Computed values

- Ir(CH<sub>2</sub>CH)(C<sub>2</sub>H<sub>4</sub>)(acac)/Ir(100), acac: acetylacetonate: rev-vdW-DF2 shortest bond from adsorbate Ir to surface Ir 2.60 Å, shortest bond from adsorbate C to surface Ir 2.06 Å, shortest bond from adsorbate O to surface Ir 2.00 Å, longest Ir-C bond length within the adsorbate 2.19 Å, longest C-C bond length within the adsorbate 1.52 Å, Ir-O bond length within the adsorbate 2.35 Å
- W (space group Im-3m), ordered alloy with Ti on 1 of 16 W sites, neutral W15Ti cell of symmetry Pm-3m, in tension along [100], other stresses relaxed: DFT (r2SCAN) volume change (at 15% tensile strain) 5.6 %, volume change (at 16.4% tensile strain) 5.8 %, volume change (at 17.5% tensile strain) 5.9 %, volume change (at 18.8% tensile strain) 6.0 %, volume change (at 20% tensile strain) 6.0 %
- bare silicon (100) with p(2×2) dimer buckling, one impact of a neutral 25 eV C atom, 0° off normal, aimed 0.1 Å from the uppermost Si, initial line of flight 0.10 Å from top Si and 1.82 Å from Si at depth 1.4 Å, T<sub>sub</sub> = 0 K: PBEsol on r2SCAN geometries (remark: not checked against measurements; not converged with the k-mesh; one trajectory, not a mean) lasting energy change (of the relaxed slab and whatever left it, at rest, over the untouched slab and the free projectile) 3.77 eV
- H-decorated V_O near the interface of SiO<sub>2</sub> on Si<sub>0.75</sub>Ge<sub>0.25</sub>(110) strained to match Si, 0.3 Å into the a-SiO<sub>2</sub> from interface 1: HISS (remark: one site in one model; shallow levels aren't counted) stable charge with the Fermi level at the VBM of Si0.75Ge0.25 1 e, stable charge with the Fermi level at the CBM of Si0.75Ge0.25 -1 e
- Be on W's site in amorphous W4N, mean over sites: PBEsol on r2SCAN geometries (remark: not checked against measurements; a learned potential made the glass) substitution energy (against bulk Be and bulk W) 0.11 eV
- slab model of the orthorhombic Pbcn Hf<sub>0.5</sub>Zr<sub>0.5</sub>O<sub>2</sub> (111) surface (free-standing, 8 cation layers), orientation given in the axes of a 4.9 × 5.7 × 5.2 Å cell, Hf planes alternating with Zr planes, both faces clean: r2SCAN+rVV10 (remark: not checked against measurements; it may have no barrier to the lower form; only metastable) surface stress along the cell's 7.18 Å edge (positive if tensile) 1.91 N/m, surface stress perpendicular to the cell's 7.18 Å edge (positive if tensile) 1.71 N/m, magnitude of the shear surface stress along the cell's 7.18 Å edge 0.53 N/m
- NH<sub>3</sub>-assisted hydrolysis of the B-O bond in BF<sub>2</sub>-OSi(OH)<sub>3</sub> (a borosilicate glass cluster model) in aqueous solution, 3 additional explicit water molecules, 1 M etchant, associative mechanism: ωB97M-V/SMD//B3LYP-D4 (remark: this method missed its lab check; the change with temperature is unreliable; rough, as its top isn't a saddle) Gibbs energy barrier at 80 °C (largest rise from the reactants or any minimum reached first) 82.1 kJ/mol, log10 of the Eyring rate per bond in s⁻¹ (80 °C, 1 mol/L of etchant) 0.7
- isolated Ru adatom on one Cu layer pseudomorphic with Pt(111): DFT (PBEsol) (remark: the same calculation in r2SCAN+rVV10 missed its lab check on metal adatoms; the adatom is metastable, as it's lower once it enters or rearranges the surface; it's partly embedded in the top layer; functionals disagree on its spin; the added element's arrangement is assumed) adsorption energy from the free atom (negative if bound) -4.658 eV
- RuOF4(ads) → RuF4(ads) + O(ads) on Ru(0001) at a B precoverage of 23.6 nm⁻², supercell area of 1.02 nm²: RPBE//rev-vdW-DF2 (remark: it may split as it lands; the layer has a lower arrangement that the search missed; the surface itself rearranges; the layer rearranges into a higher form than its reference, and a lower one may exist; the search may have missed a lower arrangement of the layer; further bonds break past the saddle) activation barrier from the adsorbed reactant 0.12 eV
- initially clean Mo(110) surface with Cl at a coverage of 1.2 × 10¹⁴ cm⁻², recoil ejection of MoCl from the surface, MoCl kicked as a unit along the outward surface normal, shared ligands included, bound by 10 Mo-Mo and 2 Cl-Mo bonds, Mo 1.92 Å below the topmost atom, 0.84 nm² supercell, T = 0 K, one 9.083 eV recoil trajectory: r2SCAN molecular dynamics kinetic energy of the MoCl along the normal (at 155.69 fs) 0.90 eV, kinetic energy of the MoCl along the normal (at 204.81 fs) 0.46 eV, kinetic energy of the MoCl along the normal (at 276.26 fs) 0.26 eV
- wurtzite gallium nitride (space group P6<sub>3</sub>mc, #186), boron–arsenic complex (BGa–AsN), charge +4, C1 symmetry, further mode above the host's phonon bands: the only one, largest on an N with 4 Ga as neighbours: DFT (r2SCAN) (remark: further local modes may be missing) harmonic wavenumber 759 cm-1
- hydrolytic cleavage in water of the silicon–fluorine bond on a halogen-etched silicon surface modeled as a Si(SiH<sub>3</sub>)<sub>3</sub>–F cluster, microsolvated by 4 additional waters, in pure water, associative channel: LC-ωPBE-D3(BJ)/SMD//B3LYP-D4 (remark: this method missed its lab check; no saddle was found, so a constrained structure stands in for it) Gibbs energy of the first transition state relative to the separated reactants (Si-O forms, 25 °C) 35.6 kJ/mol
- amorphous In-Ga-Zn-O (In:Ga:Zn = 4:1:1), In atom (bonded to 5 O; 2.81 Å from the defect) at interstitial H (charge +1; as a hydroxyl; nearest metals Ga at 2.7 Å, In at 2.7 Å, In at 2.8 Å, In at 2.9 Å and In at 3.0 Å): HSE06 on r2SCAN geometries (remark: such values missed their lab check, which had only other elements; a learned potential made the glass; includes a lasting rearrangement of the glass; the sign means little, as η is near 1) quadrupole coupling C_Q of ¹¹⁵In 224 MHz
- Mg3CdTe4 (space group P-43m), Sn on Cd's site, an ordered alloy: hybrid DFT (HSE06) (remark: spin-orbit coupling matters here, and is left out; the host's gap may be too narrow) transition level above valence band (+2/+1) 0.82 eV, transition level below conduction band (+2/+1) 1.93 eV, transition level above valence band (+1/0) 1.25 eV, transition level below conduction band (+1/0) 1.51 eV
- 6-layer stack of BN in Ab Ca Ab Bc Ca Ab stacking, site order: bottom to top, uppercase = anion: rev-vdW-DF2 (remark: not checked against measurements) mean electrostatic potential at layer 2's atoms minus layer 1's (from the bottom) -102.9 mV, mean electrostatic potential at layer 3's atoms minus layer 2's (from the bottom) 138.0 mV, mean electrostatic potential at layer 4's atoms minus layer 3's (from the bottom) 141.9 mV, mean electrostatic potential at layer 5's atoms minus layer 4's (from the bottom) 140.0 mV, mean electrostatic potential at layer 6's atoms minus layer 5's (from the bottom) 108.0 mV
- an extra Pt atom in hydrogenated amorphous silicon nitride (SiN:H) with 20% H, charge 0, mean over cells' lowest sites: DD-PBE0 on r2SCAN geometries (remark: not checked against measurements; the glass is a bond-switching model; the glass settled further in some cells) solution energy (against a free Pt atom) -4.69 eV
- amorphous Si<sub>3</sub>N<sub>4</sub> terminated with 4.3 F and 4.3 NH per nm², surface N atom (bonded to 2 H and 2 Si; donating an H bond to Br; 0.8 Å below the adsorbate-free surface's top heavy atom) beside reacted HBr (split into Br (with no bond to the surface) and H (on N)), adsorption density 0.86 nm⁻²: PBEsol ΔSCF on r2SCAN+rVV10 geometries (remark: its lab check passed, but had no case like this; one small patch, and a learned potential made the glass; the surface is metastable, as it has a lower form; other products may be lower) core-level N 1s binding energy (from the vacuum level of the adsorbate-free surface, calibrated to one measured line) 404.55 eV, core-level N 1s binding-energy shift (relative to the substrate's own line) 1.62 eV
- IGZO (space group P2/m, #10), vacancy–zinc complex (VGa–ZnGa), cation-ordered cell, M = 0 μB at charge -2, M = 1 μB at charge -3, metastable structure in charge state -2: HISS (remark: one charge is never the lowest (negative U); may be a broken-symmetry spin state; the pair isn't bound at some charges; this method missed its lab check) transition level above valence band (-2/-3) 2.09 eV, transition level below conduction band (-2/-3) 1.96 eV
- 4H-SiC (space group P63mc), P on C's site next to P on Si's site, 4H polytype, charge +1, spin 1/2, on the hexagonal site of C and the quasi-cubic site of Si, about Cs symmetry, nucleus: C with 4 Si at 1.88 to 1.89 Å, 4.49 Å from the atom with the most spin, mean of 2 alike: hybrid DFT (HSE06) (remark: this charge is never the stable one) isotropic ¹³C hyperfine coupling a 18.1 MHz, axial ¹³C hyperfine coupling b (A∥ = a + 2b) 0.73 MHz, net spin on the atom (in its Voronoi cell) 0.009 electrons, net s spin on the atom (in its PAW sphere) 0.003 electrons, net p spin on the atom (in its PAW sphere) 0.004 electrons
- orthorhombic antipolar ZrO<sub>2</sub> (space group No. 61, Pbca) containing neodymium on 6.25% of its cation sites and charge-balancing oxygen vacancies on 1.56% of its O sites, 0% biaxial strain relative to the polar phase's (111) plane, lowest-energy orientation for this phase, one Zr<sub>30</sub>Nd<sub>2</sub>O<sub>63</sub> SQS cell: HSE06 on r2SCAN+rVV10 geometries (remark: not checked against measurements) energy relative to the polar Pca21 film -1.3 meV per formula unit
- uncovered monoclinic HfO<sub>2</sub> (001), etch step CH2F2(g) → CH2F (on 1 Hf and 1 O) + F (on 2 Hf), with the surface's Hf-O parted (CH2F2 breaking its C-F bond), periodic surface cell, 1.06 nm² in area: r2SCAN+rVV10 (remark: the surface is metastable, as it has a lower form) F-C distance at the transition state (a bond that the reaction breaks) 2.14 Å, lower bound on the transition state's imaginary frequency 350 cm-1
- SiO<sub>2</sub> (amorphous, surface OH: 4.1 nm⁻²), band of the bend of OH bonded to Si (mixed with the motion of the slab's own bonds; the lower in wavenumber of 2 such; one mode per cell) at the reacting site before the step O-H* + SiHCl3 → O-SiHCl2* + HCl, computational cell 1.5 nm² in area: r2SCAN+rVV10 (remark: such values missed their lab check in r2SCAN+rVV10; one small patch, and a learned potential made the glass; less sure, as it couples to atoms that were held) harmonic wavenumber 830 cm-1
- HCOOH* → HCOO* + H* on EtCp-precovered Rh(211) (1.7 EtCp/nm²), slab area 1.78 × 10⁻¹⁴ cm² per cell: RPBE//rev-vdW-DF2 (remark: any barrier to entering the layer is left out) energy of the transition state relative to the gas-phase reactant 0.08 eV
- gaseous CoMe, name: methylcobalt: binary-encounter-Bethe (BEB) theory on G0W0 levels//ωB97X-D3(BJ) (remark: not checked against measurements) electron-impact ionization rate coefficient (Maxwellian electrons, kT = 2 eV) 5.1e-16 m³/s, electron-impact ionization rate coefficient (Maxwellian electrons, kT = 3 eV) 2.9e-15 m³/s, electron-impact ionization rate coefficient (Maxwellian electrons, kT = 5 eV) 1.4e-14 m³/s, electron-impact ionization rate coefficient (Maxwellian electrons, kT = 10 eV) 6.2e-14 m³/s
- substitutional Mn on the Al sublattice at the Σ11 (113)[1-10] symmetric tilt boundary in L12 Al<sub>3</sub>Sc, solute coverage of 1.81 nm⁻²: PBEsol + Landauer transport (remark: the same calculation in r2SCAN missed its lab check on pure metals' clean boundaries; the functionals differ widely on the added resistance; what a magnetic solute adds depends strongly on the functional; may not be converged) specific resistance of one spin channel alone (spin up) 3.53 fΩ m², specific resistance of one spin channel alone (spin down) 3.54 fΩ m²
- unpassivated (10-10) face of wurtzite ZnO, ordered monolayer of the carboxylic acid C12H22O2 (R-COOH → RCOO* + H*, R = undec-10-enyl, H* on a surface anion): rev-vdW-DF2 (remark: this kind of calculation missed its lab check) packing density with the lowest energy per molecule (out of 2.98, 3.98 and 4.47) 2.98 molecules/nm²
- In<sub>3</sub>AlAs<sub>4</sub> (space group P-43m, #215), rhodium dopant on an indium site (RhIn), chemically ordered alloy: r2SCAN+rVV10 (remark: the spin is unsure) unpaired electrons (charge +2) 0.0, unpaired electrons (charge +1) 1, local moment on the Rh atom (charge +1, in its PAW sphere) 0.43 μB
- ZB gallium arsenide, phosphorus interstitial (P<sub>i</sub>), net charge -1 e: PBEsol (partly with r2SCAN force constants) + T-matrix (remark: not checked against measurements; the defect's scattering is probably a little low; a charged defect's resonance can depend on the cell's size; from a small supercell, whose images affect the defect strongly) lowest resonant phonon-scattering frequency (sharp or broad, from the scattering phase shifts) 1.5 THz
- reconstructed hydroxylated tetragonal SrTiO<sub>3</sub>(001), SrO-terminated, with OH bridging two Sr and lattice OH, after replacing 6.6 OH per nm² by Br, reaction OH(surface) + 1/2 Br2(g) → Br(surface) + 1/2 O2(g) + 1/2 H2(g), periodic surface cell, 1.21 nm² in area: rev-vdW-DF2//r2SCAN+rVV10 (remark: not checked against measurements; a rebuilt layer, which a real surface needn't reach) mean reaction energy (from zero up to this coverage) 1.33 eV
- zinc blende indium phosphide, nitrogen interstitial (N<sub>i</sub>), charge 0, 1 unpaired e⁻, defect conc. 1E20/cm³: r2SCAN + T-matrix and Boltzmann transport (remark: this method missed its lab check; leaves out scattering by the defect's spin or reorientation; rough, as an atom is too loosely held to be harmonic) mean phonon-defect scattering rate (0.5 THz) 0.085 ns⁻¹, mean phonon-defect scattering rate (1 THz) 2.7 ns⁻¹, mean phonon-defect scattering rate (1.5 THz) 89 ns⁻¹, mean phonon-defect scattering rate (2 THz) 51 ns⁻¹, mean phonon-defect scattering rate (3 THz) 49 ns⁻¹
- clean Cu(111), surface Cu atom (bonded to 9 Cu, and to O of the adsorbate; 0.2 Å above the adsorbate-free surface's top heavy atom) beside the adsorbed product of the step AlMe2(OiPr) → AlMe(OiPr)* + Me*, adsorption density 1.14 nm⁻²: r2SCAN ΔSCF on r2SCAN+rVV10 geometries (remark: its lab check passed, but had no case like this; the product may have lower forms) core-level Cu 2p3/2 binding energy (from the Fermi level, calibrated to one measured line) 932.40 eV, core-level Cu 2p3/2 binding-energy shift (relative to the substrate's own line) -0.40 eV, initial-state part of the Cu 2p3/2 shift (relative to the substrate's own line) -0.42 eV, final-state (screening) part of the Cu 2p3/2 shift (relative to the substrate's own line) 0.02 eV
- one CH4 molecule on free-standing monolayer 1H-MoS2 with a hole of one ring (three Mo and three S columns), in its physisorption well: HSE06-D3(BJ) on r2SCAN+rVV10 geometries (remark: the well may be in a higher spin state; the molecule can also react with the sheet) size of the largest atomic moment that opposes the main one (in its PAW sphere) 0.47 μB, size of the largest atomic moment (in its PAW sphere) 0.66 μB, theoretical gap between the filled and empty levels at Γ (in a periodic sheet of 72 atoms) 0.85 eV